Relaxed structures from a DFT study of B on C's site next to Be on C's site in C (Fd-3m)

They can include metastable forms and reference structures, such as a clean host or a free molecule. Learned potentials proposed many of the starting structures, and made any amorphous part.

A periodic cell (BBeC254, net moment 1 μB), relaxed in HSE06:
256
Lattice="-7.0907 7.0907 7.0907 7.0907 -7.0907 7.0907 7.0907 7.0907 -7.0907" pbc="T T T"
C 7.09 7.09 -7.091
C 6.204 6.204 -6.205
C 7.09 5.318 -5.318
C 5.318 7.09 -5.319
C 6.204 4.432 -4.432
C 4.433 6.204 -4.434
C 7.976 6.204 -4.431
C 6.203 7.975 -4.43
C 4.429 9.745 -4.429
C 7.089 3.549 -3.541
C 10.634 3.545 -3.545
C 5.317 5.318 -3.546
C 7.09 7.089 -3.544
C 5.318 8.86 -3.543
C 6.204 2.659 -2.658
C 9.75 2.661 -2.654
C 4.431 4.431 -2.659
C 7.977 4.434 -2.656
C 6.203 6.204 -2.658
C 4.433 7.978 -2.658
C 3.545 1.772 -1.773
C 7.09 1.773 -1.772
C 10.634 1.769 -1.77
C 5.317 3.545 -1.772
C 8.862 3.546 -1.771
C 3.544 5.319 -1.771
C 7.09 5.319 -1.772
C 5.317 7.09 -1.772
C 3.553 8.873 -1.772
B 1.029 6.061 -1.029
C 2.658 0.886 -0.886
C 6.204 0.886 -0.886
C 9.747 0.884 -0.885
C 0.884 2.657 -0.885
C 4.433 2.656 -0.886
C 7.976 2.659 -0.886
C 11.516 2.652 -0.885
C 2.667 4.42 -0.883
C 6.203 4.432 -0.887
C 4.431 6.205 -0.885
C 2.672 7.993 -0.889
C 6.204 7.975 -0.884
C 3.544 0 -0.001
C 7.089 0 0
C 10.635 -0.001 0.001
C 1.771 1.771 0
C 5.318 1.772 -0.001
C 8.86 1.77 0
C 12.407 1.769 0.001
C -0.002 3.541 0.003
C 3.549 3.539 0.003
C 7.09 3.546 -0.001
C 10.627 3.536 0.001
C 5.317 5.319 0
C 3.545 7.091 0.001
C 1.786 8.878 -0.003
C 1.783 5.299 0.057
C 2.656 -0.886 0.885
C 6.204 -0.885 0.886
C 9.749 -0.887 0.886
C 0.884 0.885 0.886
C 4.431 0.886 0.885
C 7.975 0.886 0.885
C 11.521 0.885 0.886
C -0.889 2.654 0.889
C 2.658 2.655 0.889
C 6.203 2.66 0.884
C 9.744 2.655 0.885
C 0.886 4.412 0.908
C 4.433 4.432 0.887
C 7.976 4.434 0.883
C 2.672 6.201 0.902
C 6.204 6.206 0.885
C 4.433 7.978 0.887
C 2.676 9.769 0.891
C 0.886 11.525 0.886
C -0.928 6.093 0.966
C 1.004 8.061 0.971
C 3.543 -1.771 1.769
C 7.09 -1.773 1.772
C 10.636 -1.773 1.772
C 1.769 0 1.771
C 5.316 0.001 1.77
C 8.862 0 1.771
C -0.002 1.769 1.775
C 3.543 1.771 1.771
C 7.089 1.775 1.769
C 10.634 1.771 1.772
C -1.776 3.536 1.779
C 1.77 3.533 1.784
C 5.318 3.548 1.77
C 8.861 3.548 1.768
C -0.012 5.279 1.806
C 3.553 5.319 1.782
C 7.09 5.323 1.768
C -1.779 7.072 1.785
C 1.787 7.087 1.788
C 5.319 7.091 1.773
C 0.003 8.865 1.774
C 3.549 8.866 1.775
C -1.772 10.635 1.771
C 1.774 10.641 1.774
C 2.66 -2.655 2.661
C 4.425 -0.885 2.653
C 7.975 -0.885 2.657
C 2.653 0.885 2.655
C 6.202 0.889 2.654
C 9.748 0.888 2.655
C 0.885 2.65 2.668
C 4.429 2.662 2.654
C 7.976 2.667 2.65
C -0.886 4.405 2.687
C 2.658 4.43 2.663
C 6.205 4.441 2.651
C 9.746 4.431 2.66
C -2.67 6.198 2.673
C 0.883 6.198 2.668
C 4.437 6.205 2.664
C -0.885 7.97 2.662
C 2.676 7.982 2.679
C -2.658 9.747 2.657
C 0.893 9.763 2.672
C 1.771 -1.772 3.547
C 5.308 -1.772 3.535
C 8.861 -1.772 3.543
C 3.536 0.001 3.536
C 7.089 0.002 3.541
C 10.64 0.003 3.539
C 1.77 1.768 3.548
C 5.314 1.779 3.536
C 8.861 1.783 3.533
C -3.546 3.546 3.546
C 3.544 3.546 3.546
C 7.088 3.561 3.53
C 5.32 5.321 3.546
C 0.001 7.087 3.548
C -1.772 8.861 3.545
C -3.546 10.635 3.545
C -0.002 3.53 3.561
C -1.775 5.311 3.554
C 1.772 5.316 3.55
C -3.551 7.089 3.551
C 3.552 7.089 3.554
C 1.774 8.864 3.551
C 4.429 -2.659 4.432
C 7.973 -2.671 4.42
C 2.658 -0.886 4.432
C 6.187 -0.886 4.416
C 9.758 -0.883 4.42
C 0.886 0.883 4.435
C 4.416 0.889 4.414
C 7.976 0.907 4.413
C -0.886 2.651 4.441
C 2.656 2.659 4.432
C 6.204 2.686 4.405
C 9.749 2.663 4.43
C -2.661 4.43 4.437
C 0.885 4.428 4.437
C 4.43 4.436 4.43
C 7.976 4.437 4.428
C -4.435 6.205 4.435
C -0.888 6.202 4.436
C 2.659 6.204 4.436
C 6.205 6.206 4.432
C -2.66 7.976 4.432
C 0.886 7.976 4.435
C 4.434 7.977 4.437
C -4.432 9.748 4.431
C 7.09 -5.319 5.318
C 5.308 -3.556 5.319
C 8.861 -3.548 5.319
C 3.546 -1.772 5.319
C 7.034 -1.79 5.301
C 1.772 -0.001 5.319
C 5.304 0.01 5.292
C 8.874 0.056 5.3
C -0.001 1.768 5.323
C 3.541 1.775 5.314
C 7.079 1.806 5.28
C -1.771 3.545 5.322
C 1.771 3.545 5.32
C 8.863 3.55 5.316
C 5.316 3.554 5.311
C -3.547 5.319 5.32
C 0 5.317 5.321
C 3.544 5.319 5.319
C 7.091 5.32 5.317
C -5.32 7.091 5.319
C -1.773 7.09 5.319
C 1.771 7.09 5.32
C 5.319 7.09 5.32
C 6.163 0.966 6.093
C 6.204 -6.205 6.206
C 2.658 -2.659 6.206
C 6.187 -2.675 6.205
C 0.886 -0.886 6.205
C 4.437 -0.885 6.206
C 2.66 0.886 6.204
C -2.654 2.664 6.205
C 0.886 2.657 6.206
C 4.421 2.673 6.199
C 7.974 2.667 6.198
C -4.432 4.435 6.204
C -0.886 4.432 6.206
C 2.655 4.434 6.205
C 6.203 4.435 6.202
C -6.206 6.205 6.205
C -2.66 6.205 6.205
C 0.885 6.204 6.206
C 4.431 6.205 6.205
C 1.772 -1.772 7.09
C 5.304 -1.798 7.1
C 0 0 7.091
C 3.548 -0.002 7.089
C -1.772 1.773 7.092
C 1.773 1.771 7.091
C 5.312 1.784 7.072
C 0 3.545 7.092
C 7.091 3.548 7.088
C -3.539 3.554 7.09
C 3.54 3.551 7.089
C -5.319 5.32 7.09
C -1.772 5.32 7.091
C 1.771 5.319 7.091
C 5.317 5.319 7.091
Be 6.912 0.115 7.205
C 4.416 -2.677 7.98
C 2.66 -0.887 7.977
C 0.887 0.885 7.976
C 4.438 0.88 7.971
C -0.886 2.658 7.977
C 2.66 2.658 7.976
C 6.206 2.662 7.97
C -2.656 4.436 7.977
C 0.886 4.431 7.977
C 4.431 4.432 7.976
C 3.541 -1.777 8.866
C 1.773 0 8.863
C 0 1.771 8.862
C 3.549 1.769 8.86
C -1.772 3.546 8.862
C 1.773 3.544 8.862
C 0.886 -0.885 9.748
C -0.886 0.886 9.75
C 2.66 0.885 9.749
C 0.886 2.655 9.746
C -0.889 4.432 9.747
C 2.659 4.431 9.748
C -2.656 2.661 9.752
C 1.771 -1.771 10.636
C 0 0.001 10.636
C -1.772 1.771 10.637
C 1.773 1.771 10.635
C -0.004 3.539 10.63
C 0.886 0.886 11.522
C -0.889 2.656 11.523

A periodic cell (BBeC254, charge -1), relaxed in HSE06:
256
Lattice="-7.0907 7.0907 7.0907 7.0907 -7.0907 7.0907 7.0907 7.0907 -7.0907" pbc="T T T"
C 7.09 7.086 -7.087
C 6.205 6.202 -6.203
C 7.091 5.317 -5.318
C 5.318 7.09 -5.318
C 6.205 4.432 -4.434
C 7.976 6.203 -4.432
C 6.204 7.976 -4.431
C 7.09 3.548 -3.549
C 10.63 3.544 -3.54
C 5.318 5.318 -3.546
C 7.09 7.089 -3.547
C 9.746 2.658 -2.659
C 4.434 4.429 -2.659
C 7.976 4.434 -2.661
C 2.666 6.196 -2.652
C 6.204 6.204 -2.659
C 4.431 7.976 -2.659
C 2.658 9.749 -2.659
C 3.544 1.772 -1.773
C 7.088 1.784 -1.785
C 10.635 1.772 -1.773
C 1.77 3.536 -1.763
C 5.318 3.547 -1.775
C 8.86 3.548 -1.774
C 3.55 5.315 -1.768
C 7.09 5.319 -1.773
C 5.318 7.091 -1.772
C 3.545 8.863 -1.772
C 1.773 10.636 -1.772
C 2.656 0.886 -0.887
C 6.206 0.907 -0.907
C 0.885 2.652 -0.879
C 4.43 2.663 -0.888
C 7.976 2.666 -0.893
C 11.52 2.657 -0.882
C 2.658 4.429 -0.884
C 6.204 4.433 -0.887
C 9.742 4.433 -0.88
C 4.434 6.204 -0.884
C 7.975 6.204 -0.886
C 2.658 7.976 -0.887
C 0.886 9.752 -0.884
C 0.886 13.293 -0.886
C 3.539 0.005 -0.001
C 7.077 0.028 -0.022
C 1.77 1.771 0.003
C 5.313 1.78 -0.004
C 8.861 1.782 -0.009
C 12.409 1.77 0.002
C -0.001 3.544 0.003
C 3.543 3.547 0.001
C 7.089 3.547 -0.001
C 10.634 3.546 0.002
C 1.772 5.318 0
C 5.319 5.319 0.001
C 8.859 5.318 0.004
C 0 7.09 0
C 3.546 7.091 0
C 1.773 8.864 0
C 0.001 10.637 0.001
C 6.153 -0.777 0.836
C 2.658 -0.886 0.887
C 0.885 0.884 0.889
C 4.411 0.907 0.888
C 7.977 0.9 0.867
C 11.525 0.885 0.884
C -0.887 2.658 0.888
C 2.652 2.664 0.888
C 6.202 2.662 0.885
C 9.749 2.661 0.884
C 0.884 4.432 0.887
C 4.431 4.433 0.886
C 7.975 4.432 0.887
C -0.886 6.202 0.887
C 2.658 6.204 0.886
C 6.204 6.205 0.887
C 0.886 7.976 0.886
C 4.432 7.978 0.887
C -0.885 9.749 0.886
C 2.66 9.75 0.887
C 0.887 11.522 0.887
C 8.877 0.013 1.718
C 3.547 -1.77 1.775
C 1.772 -0.001 1.773
C 5.296 0.028 1.759
C -0.001 1.772 1.774
C 3.533 1.784 1.771
C 7.088 1.774 1.771
C 10.64 1.777 1.77
C -1.772 3.546 1.774
C 1.768 3.548 1.773
C 5.316 3.547 1.772
C 8.862 3.545 1.773
C -0.001 5.317 1.773
C 3.544 5.319 1.772
C 7.09 5.318 1.772
C -1.77 7.086 1.773
C 1.771 7.089 1.773
C 5.318 7.091 1.773
C 0.001 8.863 1.772
C 3.54 8.858 1.775
C -1.771 10.634 1.772
C 1.773 10.636 1.773
C 2.658 -2.659 2.66
C 4.432 -0.886 2.66
C 11.522 -0.889 2.657
C 2.656 0.888 2.659
C 6.184 0.9 2.659
C 9.757 0.893 2.651
C -2.657 2.661 2.659
C 0.885 2.659 2.66
C 4.424 2.666 2.658
C 7.975 2.659 2.657
C -0.886 4.432 2.66
C 2.657 4.434 2.659
C 6.205 4.432 2.657
C 9.749 4.431 2.659
C -2.659 6.203 2.66
C 0.885 6.203 2.659
C 4.432 6.204 2.658
C 7.976 6.204 2.659
C -0.884 7.975 2.659
C 2.656 7.974 2.658
C -2.652 9.742 2.658
C 4.421 9.739 2.662
C 0.886 9.75 2.658
C 6.154 -2.71 2.769
B 8.095 -0.769 2.777
C 1.772 -1.772 3.545
C 3.544 -0.001 3.545
C 10.635 -0.003 3.543
C -1.773 1.773 3.546
C 1.771 1.772 3.544
C 5.308 1.782 3.543
C 8.86 1.771 3.543
C -3.545 3.545 3.546
C 0 3.545 3.546
C 3.544 3.548 3.543
C 7.09 3.545 3.545
C -1.773 5.318 3.546
C 1.772 5.318 3.545
C 5.321 5.318 3.542
C 8.862 5.318 3.544
C 0 7.09 3.545
C 3.544 7.089 3.545
C -1.77 8.862 3.543
C 1.771 8.862 3.545
C -3.536 10.627 3.543
C 7.077 -3.568 3.574
C 5.296 -1.786 3.574
C 8.877 -1.828 3.559
C 7.036 0.013 3.559
C 5.316 8.857 3.551
C 7.977 -2.679 4.446
C 2.656 -0.887 4.434
C 6.184 -0.886 4.446
C 0.885 0.883 4.429
C 4.428 0.887 4.433
C 7.969 0.893 4.439
C -0.886 2.659 4.433
C 2.659 2.658 4.429
C 6.202 2.661 4.431
C -2.659 4.432 4.433
C 0.887 4.432 4.432
C 4.437 4.433 4.425
C 7.977 4.431 4.431
C -0.886 6.205 4.432
C 2.66 6.204 4.429
C 6.206 6.203 4.43
C -2.66 7.977 4.429
C 0.886 7.978 4.429
C 4.431 7.974 4.432
C -4.431 9.746 4.433
C -0.885 9.755 4.425
C 6.206 -4.452 4.453
C 4.411 -2.657 4.453
C 7.088 -5.331 5.33
C 5.313 -3.55 5.326
C 3.533 -1.775 5.33
C 7.088 -1.775 5.32
C 1.771 -0.002 5.317
C 5.308 -0.002 5.328
C 8.86 -0.003 5.317
C 0.002 1.767 5.313
C 3.545 1.772 5.317
C 7.088 1.777 5.323
C -1.77 3.548 5.322
C 1.777 3.543 5.313
C 5.32 3.546 5.316
C -3.551 5.32 5.313
C 0.002 5.32 5.32
C 3.557 5.316 5.306
C 7.092 5.317 5.318
C -1.775 7.095 5.313
C 1.772 7.09 5.317
C 5.321 7.088 5.317
C 6.202 -2.661 6.208
C 4.424 -0.888 6.212
C 7.975 -0.889 6.204
C -0.886 0.887 6.205
C 2.659 0.883 6.204
C 6.202 0.885 6.207
C 0.889 2.649 6.194
C -2.657 2.661 6.207
C 4.435 2.657 6.203
C -4.431 4.432 6.205
C -0.881 4.438 6.209
C 2.679 4.433 6.184
C 6.206 4.431 6.204
C -2.67 6.207 6.194
C 0.887 6.205 6.205
C 4.438 6.203 6.198
C 2.659 7.977 6.201
C 6.205 7.97 6.21
C 5.316 -1.774 7.093
C 0 0 7.091
C 3.544 -0.003 7.094
C -1.77 1.776 7.094
C 1.777 1.767 7.089
C 5.32 1.77 7.091
C -3.542 3.548 7.094
C 0.021 3.539 7.085
C 3.553 3.541 7.086
C -5.318 5.318 7.091
C -1.779 5.339 7.085
C 1.801 5.304 7.069
C 5.32 5.317 7.089
C 3.554 7.088 7.082
C 0.995 4.381 7.927
C 4.431 -2.66 7.979
C 2.657 -0.887 7.98
C 0.887 0.886 7.977
C 4.437 0.879 7.979
C 2.679 2.638 7.979
C -0.88 2.663 7.983
C -2.655 4.438 7.983
C 4.434 4.429 7.975
C 2.673 6.204 7.957
Be -0.166 5.152 8.697
C 3.544 -1.774 8.865
C 1.772 -0.001 8.864
C 0.002 1.774 8.866
C 3.557 1.76 8.861
C -1.779 3.539 8.885
C 1.801 3.523 8.85
C 3.546 5.316 8.861
C 2.66 0.883 9.75
C -0.886 0.886 9.751
C 0.887 2.659 9.75
C 2.673 4.412 9.75
C 0 -0.001 10.636
C 3.544 -0.001 10.635
C 1.772 1.771 10.636
C 2.656 -0.888 11.52
C 0.886 0.883 11.524
C 1.771 -0.001 12.408

A periodic cell (BBeC254, charge -2, net moment 1 μB), relaxed in HSE06:
256
Lattice="-7.0907 7.0907 7.0907 7.0907 -7.0907 7.0907 7.0907 7.0907 -7.0907" pbc="T T T"
C 7.09 7.087 -7.087
C 6.204 6.203 -6.203
C 7.091 5.318 -5.318
C 5.317 7.09 -5.318
C 6.204 4.433 -4.433
C 7.976 6.203 -4.432
C 6.204 7.976 -4.432
C 7.09 3.548 -3.549
C 10.631 3.543 -3.542
C 5.317 5.318 -3.546
C 7.091 7.088 -3.547
C 6.206 2.664 -2.665
C 9.747 2.659 -2.659
C 4.434 4.43 -2.658
C 7.976 4.434 -2.661
C 6.204 6.204 -2.659
C 4.431 7.976 -2.66
C 2.671 6.191 -2.647
C 3.544 1.773 -1.774
C 7.088 1.783 -1.783
C 10.635 1.771 -1.772
C 1.769 3.538 -1.765
C 5.318 3.547 -1.774
C 8.86 3.548 -1.773
C 3.555 5.319 -1.762
C 7.09 5.319 -1.773
C 5.319 7.091 -1.771
C 3.546 8.864 -1.772
C 1.773 10.637 -1.771
C 2.656 0.886 -0.886
C 6.207 0.903 -0.903
C 13.296 0.88 -0.881
C 0.886 2.653 -0.88
C 4.43 2.662 -0.887
C 7.976 2.665 -0.892
C 11.521 2.658 -0.883
C 2.659 4.43 -0.884
C 6.205 4.432 -0.886
C 9.743 4.433 -0.881
C 4.437 6.203 -0.881
C 2.658 7.976 -0.886
C 0.885 9.755 -0.881
C 3.54 0.003 -0.002
C 7.075 0.018 -0.015
C 1.77 1.772 0.003
C 5.314 1.778 -0.003
C 8.86 1.78 -0.007
C 12.409 1.771 0.002
C -0.001 3.545 0.001
C 3.543 3.547 0.001
C 7.09 3.546 0
C 10.634 3.546 0.002
C 1.772 5.318 0
C 5.321 5.319 0.003
C 8.86 5.317 0.003
C 0 7.09 0
C 3.546 7.091 0.001
C 1.773 8.865 0.001
C 0.001 10.639 0.003
C 6.145 -0.807 0.827
C 2.659 -0.886 0.887
C 0.886 0.884 0.889
C 4.414 0.903 0.89
C 7.98 0.894 0.874
C 11.525 0.887 0.885
C -0.886 2.659 0.887
C 2.653 2.664 0.888
C 6.203 2.659 0.886
C 9.75 2.661 0.885
C 0.885 4.433 0.887
C 4.432 4.432 0.887
C 7.975 4.432 0.888
C -0.886 6.203 0.887
C 2.658 6.204 0.886
C 6.205 6.205 0.888
C 0.886 7.976 0.886
C 4.431 7.977 0.887
C -0.886 9.75 0.887
C 2.659 9.749 0.887
C 0.886 11.524 0.888
C 8.89 0.026 1.738
C 3.548 -1.772 1.774
C 1.772 -0.001 1.773
C 5.303 0.018 1.757
C -0.001 1.772 1.774
C 3.535 1.783 1.77
C 7.09 1.77 1.772
C 10.646 1.782 1.774
C -1.77 3.548 1.774
C 1.769 3.548 1.772
C 5.317 3.546 1.772
C 8.862 3.545 1.773
C 0 5.318 1.773
C 3.545 5.319 1.773
C 7.09 5.318 1.773
C -1.77 7.087 1.772
C 1.77 7.088 1.773
C 5.318 7.091 1.773
C 0 8.863 1.773
C 3.538 8.856 1.776
C -1.772 10.635 1.772
C 1.773 10.636 1.773
C 9.761 0.898 2.646
C 2.659 -2.659 2.66
C 6.145 -2.718 2.739
C 4.434 -0.887 2.658
C 11.521 -0.888 2.658
B 8.063 -0.8 2.746
C 2.657 0.887 2.659
C 6.191 0.894 2.662
C -2.654 2.664 2.658
C 0.885 2.659 2.659
C 4.425 2.665 2.659
C 7.976 2.658 2.658
C -0.885 4.433 2.66
C 2.657 4.434 2.659
C 6.205 4.432 2.658
C 9.749 4.431 2.659
C -2.659 6.203 2.659
C 0.885 6.203 2.659
C 4.432 6.204 2.658
C 7.976 6.204 2.658
C -0.885 7.975 2.659
C 2.654 7.973 2.658
C -2.654 9.744 2.659
C 4.418 9.736 2.657
C 0.886 9.75 2.658
C 1.772 -1.773 3.545
C 3.546 -0.002 3.544
C 10.635 -0.001 3.544
C -1.772 1.774 3.546
C 1.772 1.771 3.544
C 5.311 1.78 3.542
C 8.862 1.772 3.544
C -3.544 3.546 3.546
C 0 3.546 3.546
C 3.544 3.548 3.543
C 7.091 3.545 3.545
C -1.773 5.318 3.546
C 1.772 5.318 3.545
C 5.321 5.317 3.542
C 8.861 5.318 3.543
C 0 7.09 3.545
C 3.544 7.089 3.545
C -1.77 8.862 3.543
C 1.771 8.862 3.545
C 5.315 8.858 3.549
C -3.539 10.629 3.542
C 7.075 -3.561 3.564
C 5.303 -1.789 3.564
C 8.89 -1.808 3.572
C 7.055 0.026 3.572
C 6.207 -4.449 4.448
C 4.414 -2.656 4.448
C 7.98 -2.672 4.44
C 2.657 -0.887 4.433
C 6.191 -0.883 4.44
C 0.885 0.882 4.428
C 4.429 0.886 4.432
C 7.964 0.898 4.444
C -0.886 2.658 4.432
C 2.659 2.659 4.429
C 6.203 2.661 4.433
C 9.749 2.659 4.431
C -2.66 4.432 4.432
C 0.886 4.432 4.432
C 4.436 4.433 4.426
C 7.977 4.431 4.431
C -0.887 6.204 4.432
C 2.66 6.204 4.43
C 6.206 6.204 4.43
C -2.66 7.977 4.429
C 0.885 7.978 4.43
C 4.431 7.974 4.432
C -4.432 9.748 4.432
C 7.088 -5.329 5.328
C 5.314 -3.549 5.324
C 3.535 -1.775 5.328
C 7.09 -1.774 5.316
C 1.772 -0.002 5.317
C 5.311 -0.004 5.325
C 8.862 -0.001 5.318
C 0.003 1.765 5.311
C 3.545 1.771 5.317
C 7.092 1.782 5.328
C -1.769 3.549 5.322
C 1.776 3.543 5.313
C 5.32 3.546 5.317
C -3.553 5.321 5.311
C 0.001 5.319 5.321
C 3.555 5.315 5.308
C 7.091 5.317 5.318
C -1.775 7.094 5.313
C 1.771 7.089 5.319
C 5.32 7.088 5.317
C 6.203 -2.66 6.205
C 0.885 -0.886 6.205
C 4.425 -0.887 6.21
C 7.976 -0.888 6.203
C -0.886 0.886 6.204
C 2.659 0.883 6.204
C 6.203 0.887 6.207
C 0.884 2.646 6.191
C -2.657 2.661 6.207
C 4.434 2.658 6.204
C -4.432 4.432 6.204
C -0.882 4.436 6.21
C 2.675 4.435 6.188
C 6.205 4.432 6.205
C -6.205 6.203 6.205
C -2.673 6.202 6.191
C 0.885 6.203 6.207
C 4.437 6.204 6.199
C 2.659 7.977 6.203
C 5.317 -1.774 7.092
C 0 0.001 7.091
C 3.544 -0.003 7.094
C -1.769 1.776 7.095
C 1.776 1.768 7.089
C 5.32 1.771 7.092
C -3.542 3.549 7.095
C 0.022 3.537 7.083
C 3.55 3.542 7.088
C -5.318 5.318 7.091
C -1.781 5.34 7.083
C 1.791 5.302 7.076
C 5.319 5.317 7.09
C 3.552 7.087 7.084
C 0.966 4.372 7.918
C 4.432 -2.659 7.978
C 2.657 -0.887 7.979
C 0.886 0.887 7.977
C 4.436 0.88 7.979
C 2.675 2.642 7.981
C -0.882 2.665 7.982
C -2.654 4.436 7.982
C 4.432 4.431 7.977
C 2.667 6.207 7.964
C 1.791 3.53 8.848
Be -0.059 5.259 8.805
C 3.545 -1.773 8.864
C 1.772 0 8.864
C 0.001 1.776 8.865
C 3.555 1.762 8.861
C -1.781 3.537 8.886
C 3.543 5.317 8.863
C 2.66 0.885 9.749
C 0.885 2.662 9.749
C -0.887 0.887 9.75
C 2.667 4.419 9.753
C 0 0 10.636
C 3.544 -0.001 10.635
C 1.771 1.773 10.635
C 2.654 -0.888 11.518
C 0.885 0.885 11.524
C 1.771 -0.001 12.408
